CaHgGe (P6₃mc) was studied in SCAN (remark: doubtful: it includes the strain energy of another functional's geometry), where its formation energy from the elements equals -0.63 eV/atom.

Hg4AgAl3 (P4/mmm) was studied in DFT-PBEsol, where its formation energy from the elements equals 0.10 eV/atom.